{"compound": "monoclinic HgCd3Sb4AsP3", "space_group": "P2_1", "method": "HSE06", "calculated direct band gap [eV]": 1.04, "D_calc [g cm⁻³]": 5.58}
{"compound": "monoclinic Cs2AgIn3Te6", "space_group": "C2/c", "method": "HSE06", "calculated direct band gap [eV]": 1.93, "calculated E_gap with SO coupling [eV]": 1.67}
{"compound": "monoclinic Mg4Al2Te7", "space_group": "Cc", "method": "HSE06", "calculated direct band gap [eV]": 2.89}
{"compound": "tetragonal BeInGaSnAs4", "space_group": "I-4", "method": "HSE06", "calculated direct band gap [eV]": 1.20}
{"compound": "orthorhombic BiScTe3", "space_group": "Pnma", "method": "HSE06", "calculated direct band gap [eV]": 1.29}
{"compound": "tetragonal CuZnAuSiTe4", "space_group": "I-4", "method": "HSE06+D3", "calculated direct band gap [eV]": 1.30, "D_calc [g cm⁻³]": 6.72, "ΔE vs. competing phases [meV atom⁻¹]": 33}
{"compound": "Zn2TeS", "space_group": "I-42d", "method": "r2SCANh", "calculated direct band gap [eV]": 2.59, "calculated E_gap with SO coupling [eV]": 2.46, "D_calc [g cm⁻³]": 5.09, "ΔE vs. competing phases [meV atom⁻¹]": 40, "observed": "ZnS0.5Te0.5 (alloy): band gap = 2.36 eV"}
{"compound": "orthorhombic KHTe", "space_group": "Pbca", "method": "HSE06+D3", "calculated direct band gap [eV]": 3.33, "D_calc [g cm⁻³]": 3.28, "ΔE vs. competing phases [meV atom⁻¹]": 91}
{"compound": "Si", "space_group": "P42/ncm", "method": "r2SCANh", "calculated direct band gap [eV]": 2.32, "D_calc [g cm⁻³]": 2.25, "observed": "Si (Fd-3m): smallest direct gap = 3.48 eV; Si (phase not stated): density = 2.33 g/cm³ (p+ diffused layer)"}
{"compound": "orthorhombic Pd2TiO6", "space_group": "Pnnm", "method": "r2SCAN+U", "calculated direct band gap [eV]": 0.49}
{"compound": "Ba3Nb5O14N", "space_group": "P4bm", "method": "r2SCANh", "calculated direct band gap [eV]": 1.70, "calculated E_gap with SO coupling [eV]": 1.69, "D_calc [g cm⁻³]": 5.73, "ΔE vs. competing phases [meV atom⁻¹]": 43}
{"compound": "monoclinic MgPt3O6", "space_group": "C2/m", "method": "HSE06", "calculated direct band gap [eV]": 2.55, "D_calc [g cm⁻³]": 9.56, "ΔE vs. competing phases [meV atom⁻¹]": 227}
{"compound": "orthorhombic Tl5SrTiNbSe8", "space_group": "P2_12_12", "method": "HSE06", "calculated direct band gap [eV]": 2.56, "calculated E_gap with SO coupling [eV]": 2.28}
{"compound": "Pt8AsS15", "space_group": "P2/m", "method": "HSE06", "calculated direct band gap [eV]": 1.53}
{"compound": "tetragonal HgIn2SnP4", "space_group": "I-42m", "method": "HSE06", "calculated direct band gap [eV]": 0.86, "calculated E_gap with SO coupling [eV]": 0.84, "D_calc [g cm⁻³]": 5.47, "ΔE vs. competing phases [meV atom⁻¹]": 5}
{"compound": "cubic Cs3AsTe3", "space_group": "P2_13", "method": "HSE06", "calculated direct band gap [eV]": 2.23}